Calculated properties

With DFT (r2SCAN), we obtain for CuCoSe2 (R3m) (spin-restricted) a ρ_calc of 6.14 g/cm3, a cohesive energy of the solid of 3.52 eV per atom and a density of states at the Fermi level of 0.678 per eV per atom.
Calculations on Ni2Pd4Cu3 (I4/mmm) with DFT (r2SCAN) (remark: the magnetic order is undecided) yield a maximum local magnetic moment of 0.89 μB, a magnetisation μ_0M of 0.20 T, an absolute value of the spin polarization at E_F of 50 % and an E(lowest non-FM order) − E(FM) of 0.0 meV per magnetic atom.
With r2SCAN+U, we obtain for PrEuTiO4 (P21/c) (remark: 4f moments left out) a maximum local magnetic moment of 6.66 μB, a magnetisation μ_0M of 0.00 T and an E(lowest non-FM order) − E(FM) of -13 meV per magnetic atom.
Calculations on CuPdO2 (I41/amd) with r2SCAN+U yield a ρ_calc of 7.18 g/cm3.
With DFT (r2SCAN), we obtain for Ba2Ni2PdO5 (I-4m2) a max. AM spin splitting of 0.21 eV, an avg. altermagnetic splitting ΔE_avg of 0.049 eV and a stabilization energy of the best altermagnetic state over the best non-altermagnetic state of 49.3 meV per magnetic atom.
With DFT (r2SCAN), we obtain for Al5N6 (Imm2) a ρ_calc of 2.84 g/cm3, an energy above the convex hull of competing phases of 189 meV atom⁻¹ and a cohesive energy of the solid of 5.54 eV per atom.
Calculations on Mn2CdZn (Fm-3m) with DFT (r2SCAN) yield an enthalpy of formation of 0.03 eV per atom.
Calculations on Ag2CdO4 (I41/a) with DFT (r2SCAN) yield an enthalpy of formation of -0.47 eV per atom.
Calculations on Sc4B3Bi (Cmme) with DFT (r2SCAN) yield a maximum local magnetic moment of 0.32 μB, a magnetisation μ_0M of 0.02 T and an absolute value of the spin polarization at E_F of 2 %.
With r2SCAN+rVV10, we obtain for SnRu2Se4 (Pca21) a ρ_calc of 7.83 g/cm3, an energy above the convex hull of competing phases of 89 meV atom⁻¹ and a cohesive energy of the solid of 4.37 eV per atom.
Calculations on Li3MnAl3O7 (P21) with r2SCAN+U yield a maximum local magnetic moment of 3.98 μB, a magnetisation μ_0M of 0.00 T and an E(lowest non-FM order) − E(FM) of -37 meV per magnetic atom.
Calculations on HfGeF8 (Cmmm) with r2SCAN+rVV10 yield a volume of 11.8 Å³ per atom.
With DFT (r2SCAN), we obtain for CoIrP (Pnma) a ρ_calc of 12.06 g/cm3, a cohesive energy of the solid of 5.41 eV per atom and a density of states at the Fermi level of 0.238 per eV per atom.
With DFT (r2SCAN), we obtain for Sc3Co3GaGe2 (P-62m) a shear elastic modulus of 72 GPa and an E-modulus of 177 GPa.
With DFT (r2SCAN), we obtain for Al2WO5 (P4/mmm) a ρ_calc of 5.91 g/cm3, an energy above the convex hull of competing phases of 222 meV atom⁻¹ and a cohesive energy of the solid of 6.31 eV per atom.
Calculations on Al2SiSe (I-42d) with hybrid DFT (HSE06) yield a calculated minimum vertical gap between the valence and conduction bands of 1.97 eV.
With r2SCAN+U, we obtain for LaCo2AlO5 (Cc) a ρ_calc of 6.26 g/cm3.
Calculations on Cu2CoSe3 (P-3m1) with r2SCAN+rVV10 yield a volume of 17.8 Å³ per atom.
With DFT (r2SCAN), we obtain for Co13Ir2Pd2B2 (P2/m) a ρ_calc of 10.60 g/cm3, an energy above the convex hull of competing phases of 120 meV atom⁻¹, a cohesive energy of the solid of 5.04 eV per atom and a density of states at the Fermi level of 0.67 per eV per atom.
With DFT (r2SCAN), we obtain for Ti2GeSi3 (1 3 0) (C2221) a workfunction of 4.14 eV.
Calculations on Gd2Ni2O5 (P4/mmm) with r2SCAN+U yield a ρ_calc of 8.18 g/cm3 and an energy above the convex hull of competing phases of 276 meV atom⁻¹.
With r2SCAN+rVV10, we obtain for Hg3P2 (R-3m) a bulk modulus of 22 GPa.
With DFT (r2SCAN), we obtain for Ca2CuZnGeAs (P-6m2) an enthalpy of formation of -0.78 eV per atom.
With r2SCAN+rVV10, we obtain for the (100) surface of CsCl-type SrTe (Pm-3m) (remark: perhaps lowered by a distortion) a γ_surf of 0.56 J m-2.